First-principles data

## La2ScGaO6 (lanthanum scandium gallium oxide) (P2_1/c)
r²SCAN results
Young's modulus: 218 GPa